A two-dimensional structure of monoclinic Zr3TiSe2Te6 (#10) (2 layers) was studied in rev-vdW-DF2, where its calculated band gap equals 0.00 eV. The (101) surface of tetragonal MgNb2Ir3 (#123) (11.3 Å film) was studied in DFT (LDA), where its calculated band gap equals 0.00 eV. A two-dimensional structure of rhombohedral Sn3S4Se2 (#146) (1 layer) was studied in GW (G0W0@r2SCAN), where its calculated band gap equals 2.92 eV. The (11-20) surface of hexagonal Ni5Cu (#187) (6.1 Å film) was studied in DFT (r2SCAN), where its calculated band gap equals 0.00 eV. A sheet of VSCl (C2/m) (2 layers) was studied in r2SCAN+D3(BJ) (remark: doubtful: the cells may be in different spin or electronic states, so their differences needn't come from the stated change), where its calculated band gap equals 0.67 eV. A (001) surface slab of Nb3WMo2 (about 14 Å thick ({110} on the underlying cubic axes)) was studied in hybrid DFT (HSE06), where its calculated band gap equals 0.00 eV. A (110) surface slab of MnFe2PdNi2 (about 7 Å thick, with Pt for the outermost Mn) was studied in hybrid DFT (HSE06), where its calculated band gap equals 0.00 eV. tetragonal Ti2Ni2AlBi (#122) was studied in HISS+SOC, where its calculated band gap equals 0.61 eV. The (001) surface of Ga3P2As (C2/m) (10.0 Å film) was studied in HISS+SOC, where its calculated band gap equals 0.00 eV. The (100) surface of NiFe (P4/nmm) (6.1 Å film) was studied in DFT (r2SCAN), where its calculated band gap equals 0.00 eV. Within hybrid DFT (HSE06), monoclinic Cd5Pb3Sn2Se4Te6 (#5) (remark: doubtful) is found to have a calculated band gap of 0.48 eV. The (010) surface of K3F2Br (Immm) (13.1 Å film) was studied in HSE12, where its calculated band gap equals 5.20 eV.